At the r2SCAN level, interstitial O in a stack of monoclinic HfO2(010) between Mo(110) electrodes with 5.6 more O per nm² (defect in the m-HfO₂ layer, 10.1 Å away from the electrode's terminating plane at interface 1, at a density of 9.4 × 10¹³ cm⁻²) (remark: one site in one model; the defect moves or rebonds away from this site) shows a defect charge state q at the Fermi level of the electrode of -2 e, a defect-induced gain in Bader electrons of the electrode of -0.78, a Bader effective charge of the O atom (negative = electrons gained) of -1.32 e and an O–Hf bond length, the shortest bond of the O atom of 2.03 Å.
According to r2SCAN+rVV10, polar orthorhombic (Pca21) Hf₀.₅Zr₀.₅O₂ with La on 6.25% of the cation sites and compensating vacancies on 1.56% of the O sites ((111) film, -1% biaxial strain, Hf₁₅Zr₁₅La₂O₆₃ SQS cell, homogeneous polarization switching via the tetragonal phase) (remark: the tetragonal structure is distorted) has a volume per cation at the transition state of 34.05 Å^3 and a computed electronic band gap (at the transition state) of 4.02 eV.